Calculated properties

crystal  case  method  remark  result
F⁻-induced scission of the Hf–O bond of Hf(OH)3-OSi(OH)3 (a model cluster for Hf silicate) in water  3 further explicit waters, etchant at 1 mol/L, a path on which the metal first binds the new group  ωB97M-V/C-PCM//B3LYP-D4  this method missed its lab check; includes the metal's uptake of water; the metal may hold too few waters; forms with a further bridge, which can be much lower, were left out  relative Gibbs energy of the pre-reactive complex (25 °C, separated reactants as zero) -85.8 kJ/mol; G(TS1) − G(separated reactants) for Hf–F formation at 25 °C -49.9 kJ/mol
aqueous-phase H2O2 oxidation of the Si(OH)3-SiH2OH cluster model of Si at its Si-Si bond  3 further explicit waters, etchant at 1 mol/L, multistep oxidation  LC-ωPBE-D3(BJ)/SMD//B3LYP-D4  this method missed its lab check  relative Gibbs energy of the pre-reactive complex (25 °C, separated reactants as zero) 18.4 kJ/mol; Gibbs activation energy ΔG‡ of TS1 measured from the separate reactants (2 H transfers with formation of the Si-O bond, 25 °C) 78.2 kJ/mol; Gibbs energy change from the separated reactants to the first intermediate (adduct) at 25 °C 71.9 kJ/mol; G_rel of intermediate 2 (adduct, 25 °C, reference: reactants at infinite separation) 58.0 kJ/mol; Gibbs energy of the third transition state relative to the separated reactants (Si-O forms, Si-Si breaks, O-O breaks and 2 H transfers, 25 °C) 120.6 kJ/mol; G_rel of the product complex (25 °C, reference: infinitely separated reactants) -560.0 kJ/mol
aqueous oxidation of the Si-H bond of Si(OSiH3)2(SiH3)-H (a cluster model of silicon's native oxide) by peracetic acid with HF  3 further explicit waters, etchant at 1 mol/L, its parts already together, multistep oxidation  PBE0-D3(BJ)/SMD//B3LYP-D4  this method missed its lab check  relative Gibbs energy of the pre-reactive complex (25 °C, separated reactants as zero) 24.5 kJ/mol; Gibbs free energy of the first transition state (Si-O bond formation and H transfer) relative to the separated reactants at 25 °C 64.6 kJ/mol; ΔG(INT) vs. separated reactants (adduct, 25 °C) 62.3 kJ/mol; relative Gibbs free energy of transition state 2 vs. separated reactants, H–O bond forming, Si–H and O–O bonds breaking and 2 H transfers, at 25 °C 87.6 kJ/mol; G_rel of the product complex (25 °C, reference: infinitely separated reactants) -435.5 kJ/mol
aqueous SiF3-H + H2O reaction (Si–H cleavage assisted by NH3)  3 further explicit waters, etchant at 1 mol/L, associative path  DLPNO-CCSD(T)/CBS//B3LYP-D4 plus ωB97M-V/SMD solvation  this method missed its lab check  relative Gibbs energy of the pre-reactive complex (25 °C, separated reactants as zero) 36.9 kJ/mol; Gibbs energy change from the separated reactants to the first intermediate (adduct) at 25 °C -31.7 kJ/mol; Gibbs energy at 25 °C of the second transition state, where the silicon–oxygen bond forms, referenced to infinitely separated reactants 7.2 kJ/mol; G_rel of intermediate 2 (adduct, 25 °C, reference: reactants at infinite separation) 6.8 kJ/mol; Gibbs energy of the third transition state relative to the separated reactants (Si-H breaks and 3 H transfers, 25 °C) 71.8 kJ/mol; G_rel of the product complex (25 °C, reference: infinitely separated reactants) -117.8 kJ/mol
the aqueous cleavage of the Ga-As bond of Ga(OH)2(H2O)-AsH2 (a cluster model of GaAs) by HF  2 further explicit waters, etchant at 1 mol/L, a path on which the metal first binds the new group  ωB97M-V/C-PCM//B3LYP-D4  this method missed its lab check; includes the metal's uptake of water; the metal may hold too few waters  relative Gibbs energy of the pre-reactive complex (25 °C, separated reactants as zero) -8.8 kJ/mol; Gibbs energy of the first transition state relative to the separated reactants (Ga-F forms, Ga-O breaks and 2 H transfers, 25 °C) 22.8 kJ/mol; Gibbs free energy of the first intermediate (bond intact, new non-water ligand on the metal) relative to the separated reactants at 25 °C -29.2 kJ/mol; free energy of the second transition state (3 hydrogen transfers) with respect to the isolated reactants at 25 °C 60.0 kJ/mol; Gibbs energy of the 2nd intermediate with respect to the infinitely separated reactants at 25 °C (bond retained, new group other than water coordinated to the metal) 6.0 kJ/mol; G_rel of the product complex (25 °C, reference: infinitely separated reactants) -3.1 kJ/mol
the aqueous cleavage of the Ti-O bond of TiF3-OSi(OH)3 (a cluster model of a silicate of Ti) by HF  3 further explicit waters, etchant at 1 mol/L, a path on which the metal first binds the new group  r²SCAN-D4/SMD//B3LYP-D4  this method missed its lab check; includes the metal's uptake of water; the metal may hold too few waters; forms with a further bridge, which can be much lower, were left out  relative Gibbs energy of the pre-reactive complex (25 °C, separated reactants as zero) -41.5 kJ/mol; Gibbs free energy of the first transition state (Ti-F bond formation and H transfer) relative to the separated reactants at 25 °C -11.3 kJ/mol; Gibbs free energy of the first intermediate (bond intact, new non-water ligand on the metal) relative to the separated reactants at 25 °C -47.2 kJ/mol; Gibbs energy of the 2nd intermediate with respect to the infinitely separated reactants at 25 °C (bond retained, new group other than water coordinated to the metal) -55.4 kJ/mol; Gibbs free energy change from the isolated reactants to transition state 3 (titanium–oxygen bond scission) at 25 °C -19.3 kJ/mol; G_rel of the product complex (25 °C, reference: infinitely separated reactants) -50.6 kJ/mol
the aqueous cleavage of the Si-Si bond of SiF-Si at a corner of a ten-atom cage cut from silicon and capped with H, as on a (111) face (a cluster model of silicon) by water (helped by NH3)  3 further explicit waters, etchant at 1 mol/L, associative path  r²SCAN-D4/SMD//B3LYP-D4  this method missed its lab check  relative Gibbs energy of the pre-reactive complex (25 °C, separated reactants as zero) 30.2 kJ/mol; Gibbs free energy of the first transition state (Si-O bond formation and H transfer) relative to the separated reactants at 25 °C 39.6 kJ/mol; Gibbs energy change from the separated reactants to the first intermediate (adduct) at 25 °C 16.1 kJ/mol; Gibbs free energy of the second intermediate (bond cleaved, new group on the central atom) relative to the separated reactants at 25 °C 30.9 kJ/mol; Gibbs free energy change at 25 °C from the isolated reactants to the third transition state (transfer of hydrogen) 38.4 kJ/mol; G_rel of the product complex (25 °C, reference: infinitely separated reactants) -62.1 kJ/mol
H2O2-mediated oxidation of the Si–Si bond of Si(OH)3-Si(SiH3)2GeH3 (a molecular model of SiGe) in water  3 further explicit waters, etchant at 1 mol/L, multistep oxidation  ωB97M-V/SMD//B3LYP-D4  this method missed its lab check  relative Gibbs energy of the pre-reactive complex (25 °C, separated reactants as zero) 15.0 kJ/mol; ΔG(INT) vs. separated reactants (adduct, 25 °C) 69.7 kJ/mol; second transition-state free energy at 25 °C for silicon–oxygen bond formation with hydrogen transfer and cleavage of the Si–Si and O–O bonds, referenced to infinitely separated reactants 104.9 kJ/mol; G_rel of the product complex (25 °C, reference: infinitely separated reactants) -500.1 kJ/mol
Si-N cleavage reaction in silicon nitride wet etching by aqueous H2F3⁻ (model cluster Si(NHSiH3)(NH2)2-NHSiH3)  3 further explicit waters, etchant at 1 mol/L, associative path  ωB97M-V/SMD//B3LYP-D4  this method missed its lab check  relative Gibbs energy of the pre-reactive complex (25 °C, separated reactants as zero) -0.2 kJ/mol; G(TS1) − G(separated reactants) for Si–F formation at 25 °C 20.8 kJ/mol; Gibbs energy change from the separated reactants to the first intermediate (adduct) at 25 °C -43.3 kJ/mol; free energy of the second transition state (2 hydrogen transfers) with respect to the isolated reactants at 25 °C -21.8 kJ/mol; G_rel of intermediate 2 (adduct, 25 °C, reference: reactants at infinite separation) -56.0 kJ/mol; TS3 free energy referenced to the free reactants (Si-F bond making, 25 °C) -14.1 kJ/mol
aqueous cleavage of the B-O bond of B(OH)F-OSi(OH)3 (a cluster model of borosilicate glass) by F⁻ with NH4⁺  3 further explicit waters, etchant at 1 mol/L, its parts already together, associative path  PBE0-D3(BJ)/SMD//B3LYP-D4  this method missed its lab check  relative Gibbs energy of the pre-reactive complex (25 °C, separated reactants as zero) 4.6 kJ/mol; Gibbs energy change from the separated reactants to the first intermediate (adduct) at 25 °C -29.2 kJ/mol; G_rel of intermediate 2 (adduct, 25 °C, reference: reactants at infinite separation) 26.2 kJ/mol; G_rel of the product complex (25 °C, reference: infinitely separated reactants) -22.1 kJ/mol
breaking of the Hf-O bond in a cluster model of HfO2, Hf(OH)3-OHf(OH)3, on reaction with HF in the aqueous phase  4 further explicit waters, etchant at 1 mol/L, a path on which the metal first binds the new group  ωB97M-V/SMD//B3LYP-D4  this method missed its lab check; includes the metal's uptake of water; the metal may hold too few waters; forms with a further bridge, which can be much lower, were left out  relative Gibbs energy of the pre-reactive complex (25 °C, separated reactants as zero) -121.2 kJ/mol; G(TS1) − G(separated reactants) for Hf–F formation at 25 °C -81.6 kJ/mol; Gibbs free energy of the first intermediate (bond intact, new non-water ligand on the metal) relative to the separated reactants at 25 °C -163.2 kJ/mol; free energy of the second transition state (2 hydrogen transfers) with respect to the isolated reactants at 25 °C -107.8 kJ/mol; Gibbs energy of the 2nd intermediate with respect to the infinitely separated reactants at 25 °C (bond retained, new group other than water coordinated to the metal) -111.4 kJ/mol; Gibbs free energy change from the isolated reactants to transition state 3 (hafnium–oxygen bond scission) at 25 °C -108.7 kJ/mol
the aqueous cleavage of the Al-O bond of Al(OH)2(H2O)-OSi(OH)3 (a cluster model of a silicate of Al) by two HF  3 further explicit waters, etchant at 1 mol/L, its parts already together, a path on which the metal first binds the new group  PBE0-D3(BJ)/SMD//B3LYP-D4  this method missed its lab check; includes the metal's uptake of water; the metal may hold too few waters; forms with a further bridge, which can be much lower, were left out  relative Gibbs energy of the pre-reactive complex (25 °C, separated reactants as zero) -30.3 kJ/mol